DFT results

compound, symmetry, case, method, remark, E_vac − E_CBM [eV], experiment
FrAuI2Cl(100), I4/mmm, 8.1 Å thick film, HSE06, -, 4.54, -
ZrO2, -, "(110) film, about 7 Å thick, with Sn for the outermost Zr", WC, -, 4.26, -
AlBiSe, P21/m, "2D form, 1-layer-thick film", rVV10, -, 3.45, -
MgZnSSe, R3m, "(11-20) surface, 6.0 Å film", HSE06@PBE, -, 3.07, -
Sc2MnNiO6, P21/c, "(010) surface, 10.7 Å film", r²SCAN, not the ground state, 4.59, -
CdZn3Se2Te2(11-20), R3m, 4.2 Å thick film, vdW-DF3-opt1, -, 3.62, -
orthorhombic PdS2, -, "2D form, 1-layer-thick film", r²SCAN+rVV10, -, 4.31, -
PbSnS2, P21/c, "sheet, 2 layers", r²SCAN, -, 2.91, -
La4CoCl5(010), C2/m, 8.7 Å thick film, LDA, -, 2.47, -
BaCuPS4, I-4, "(100) surface, 6.8 Å film", PBEsol, -, 2.97, -
GeSc2Te4, I-4m2, "(100) surface, 14.6 Å film", r²SCAN, -, 4.20, -
RaO(11-20), P63/mmc, 15.5 Å thick film, HSE06, -, 0.81, -
MgAg2GeS4(100), I-4, 5.6 Å thick film, LDA, -, 4.32, -
U4O8BrCl3, -, sheet, PBEsol, doubtful, 5.67, -
KLiCu2Cl4(001), I222, 12.0 Å thick film, rev-vdW-DF2, doubtful: the result may owe much to the strain of another method's geometry, 3.29, -
NaCuBrI(11-20), P3m1, 10.8 Å thick film, HSE06, -, 2.31, -
RbSb(010), P21/c, 10.7 Å thick film, r²SCAN, -, 2.85, -
SnS2(110), I-42d, 8.1 Å thick film, sX-LDA, -, 4.94, SnS2 (P-3m1): electron affinity 4.24 eV
ScBi2S4Cl(010), C2/m, 9.8 Å thick film, HISS, -, 4.57, -
CsIBr2(11-20), R-3m, 12.8 Å thick film, WC, -, 3.97, -
Al2GaPAs2, Imm2, "(010) surface, 17.8 Å film", PBEsol, -, 4.38, -
CdHg4Se2Te3(11-20), R3m, 6.8 Å thick film, TASK, -, 3.85, -
ordered Cd0.6Zn0.4S(100), C2, 17.9 Å thick film, HSE06, -, 4.67, -
ScSe2(001), C2/m, 10.4 Å thick film, r²SCAN, -, 4.14, -
BeZn2STe2, P63mc, "(10-10) surface, 10.4 Å film", SOGGA, -, 3.55, -
ScNbO4, C2/c, "(110) surface, 9.0 Å film", LDA, -, 3.29, -
MnTiF6(001), Fm-3m, 11.9 Å thick film, r²SCAN, -, 5.04, -
CaGeSeO6, P312, "(11-20) surface, 7.3 Å film", r²SCAN+D3(BJ), -, 4.77, -
MgTiO3(100), P-1, 10.0 Å thick film, r²SCAN+D3(BJ), -, 1.83, -
Ba2CrO3F(100), P4/nmm, 7.9 Å thick film, HISS, -, 1.01, -
Cu2SiSeTe2, Cmc21, "(110) surface, 12.1 Å film", PBEsol, -, 4.66, -
RbIn4I5, -, "(100) film, about 11 Å thick ({310} on the underlying cubic axes)", PBEsol, -, 2.79, -